Simulation summary

We ran DD-PBE0 on HSE06 geometries on substitutional Ag on the Ga site (Ag_Ga) in gallium nitride (charge -1, spin 1/2, about C3v symmetry, nucleus: Ga with 4 N at 1.88 to 1.96 Å, 3.87 Å from the atom with the most spin, mean of 6 alike) (remark: the isotropic part lacks core polarization) and found that its isotropic hf interaction constant a of ⁶⁹Ga is -6.91 MHz and its anisotropic part (A∥ − a_iso)/2 of the ⁶⁹Ga hyperfine interaction is 0.32 MHz.
We ran DD-PBE0 on HSE06 geometries on substitutional Zr on the Ga site neighboring substitutional Zn on the Ga site (Zr_Ga–Zn_Ga) in monoclinic gallium(III) oxide (charge +1, spin 1/2, on the Ga site with 4 O at a mean 1.84 Å and the Ga site with 6 O at a mean 2.00 Å, about C1 symmetry, nucleus: Ga with 4 O at 1.83 to 1.87 Å, 3.19 Å from the atom with the most spin) (remark: the isotropic part lacks core polarization) and found that its isotropic hf interaction constant a of ⁶⁹Ga is -28.4 MHz and its anisotropic part (A∥ − a_iso)/2 of the ⁶⁹Ga hyperfine interaction is 0.59 MHz.